Simulation summary

Crystal & Space group & Case & Theory & Remark & Result \\
\hline
a-InGaZnO (In:Ga:Zn = 10:1:1) & - & In atom (with a share of the trapped electrons; neighbours O at 2.09, 2.10 and 2.17 Å; nearest metal In at 3.01 Å; 1.44 Å from the defect) at an O vacancy (charge 0; the missing O was bonded to 3 In; nearest metals In at 1.4 Å, In at 2.1 Å, In at 2.2 Å, In at 3.2 Å and In at 3.6 Å) & LAK ΔSCF on r2SCAN geometries & not checked against measurements; a learned potential made the glass & In 3d core-level binding energy shift relative to the In average in the defect-free film -0.28 eV \\
a-InGaZnO4 & - & In atom (neighbours O at 2.04, 2.14, 2.17 and 2.51 Å; H at 1.72 Å; nearest metal Zn at 3.09 Å; 1.72 Å from the defect) at an O vacancy holding one H (charge -1; as H on metal; the missing O was bonded to 2 In and 1 Zn; nearest metals In at 1.9 Å, Zn at 2.2 Å, In at 2.2 Å, Ga at 3.3 Å and Ga at 3.6 Å) & r2SCAN ΔSCF & not checked against measurements; a learned potential made the glass; it may ionize in a larger cell; metals trap two of the electrons, and in HSE06 such forms are almost never as stable as charge +1; includes a lasting rearrangement of the glass; without the cell's charged background, about 0.2 eV higher per unit of positive charge & In 3d core-level binding energy shift relative to the In average in the defect-free film -0.35 eV \\
amorphous indium gallium oxide with an atomic In:Ga ratio of 3:1 & - & In atom (with a share of the trapped electrons; neighbours O at 2.14, 2.18, 2.23 and 2.35 Å; nearest metal Ga at 2.70 Å; 3.79 Å from the defect) at an O vacancy holding one H (charge -1; as H on metal; the missing O was bonded to 1 In and 2 Ga; nearest metals Ga at 1.8 Å, In at 2.0 Å, Ga at 2.7 Å, Ga at 3.0 Å and Ga at 3.5 Å) & HSE06 ΔSCF on r2SCAN geometries & not checked against measurements; a learned potential made the glass; it may ionize in a larger cell; metals trap two of the electrons, and in HSE06 such forms are almost never as stable as charge +1; without the cell's charged background, about 0.2 eV higher per unit of positive charge & In 3d core-level binding energy shift relative to the In average in the defect-free film -0.60 eV \\
monoclinic hafnia & P21/c, no. 14 & complex of an In atom occupying a Hf lattice site and a vacant O site, charge +1, on the O site with 3 Hf at 2.04 to 2.14 Å, atom: In with 6 O at 2.09 to 2.27 Å, part of the defect & r2SCAN ΔSCF & such values missed their lab check, which had only other elements & In 3d core-level binding energy shift relative to substitutional In on the Hf site in charge state -1 0.83 eV; initial-state contribution to the In 3d core-level shift relative to substitutional In on the Hf site in charge state -1 0.89 eV; final-state screening term in ΔEB(In 3d) relative to In_Hf(q = -1) -0.06 eV \\